DFT results

Crystal, Space group, Functional, Band narrowing at EF from r2SCAN to G0W0 [%], r2SCAN+G0W0 occupied QP bandwidth [eV], G0W0 quasiparticle weight at the Fermi level (r2SCAN starting point)
KBa₂Bi₂O₇ (potassium barium bismuth oxide), #107, G0W0 from r²SCAN, -9, 7.12, 0.64
Ca₅Al₂Bi₆ intermetallic, #55, G0W0 from r²SCAN, -10, 4.24, 0.703
LiHf₃Se₆ (lithium hafnium selenide), #164, G0W0 from r²SCAN, -10, 0.53, 0.675
SrCdBi₂ intermetallic, #139, G0W0 from r²SCAN, -5, 5.40, 0.719
CsMo₆Se₇ (cesium molybdenum selenide), #148, G0W0 from r²SCAN, -3, 5.53, 0.652
LaTa₄O₁₂ (lanthanum tantalum oxide), #229, G0W0 from r²SCAN, -10, 6.36, 0.484
Sn₅SbTe₄, #139, G0W0 from r²SCAN, -4, 8.32, 0.752
Ca₅B₃N₆, #229, G0W0 from r²SCAN, -25, 1.47, 0.616
Tl₃Ca₄O₉ (thallium calcium oxide), #12, G0W0 from r²SCAN, -9, 4.08, 0.519
RbNb₄O₅F, #123, G0W0 from r²SCAN, -2, 8.85, 0.636
SnSe₃ (tin selenide), #11, G0W0 from r²SCAN, -8, 8.35, 0.684
CsBa₂Bi₂O₇ (cesium barium bismuth oxide), #139, G0W0 from r²SCAN, -12, 6.15, 0.618
KSn4S8, C2/m, G0W0 from r²SCAN, -6, 0.42, 0.634
Ta₂NbSe₂S₄, #8, G0W0 from r²SCAN, -5, 6.37, 0.655
K₅Na₃Nb₅W₃O₂₄, #1, G0W0 from r²SCAN, 2, 1.04, 0.645
Li₂LaTa₂O₇ (lithium lanthanum tantalum oxide), #139, G0W0 from r²SCAN, -74, 1.79, 0.551
Nb₆GaSn intermetallic, #200, G0W0 from r²SCAN, 3, 4.98, 0.721
Sr₃Ge₄O₁₂, #229, G0W0 from r²SCAN, 9, 12.18, 0.48
Li₂HgTl intermetallic, #123, G0W0 from r²SCAN, 0.00, 9.34, 0.751
In₃Te₄ (indium telluride), #166, G0W0 from r²SCAN, -4, 6.89, 0.713
Ba₂NbO₄ (barium niobium oxide), #139, G0W0 from r²SCAN, 5, 1.41, 0.584
KLaTiNbO6, F-43m, G0W0 from r²SCAN, -22, 0.73, 0.601
Ba₄Nb₁₄O₂₃ (barium niobium oxide), #65, G0W0 from r²SCAN, -4, 8.74, 0.654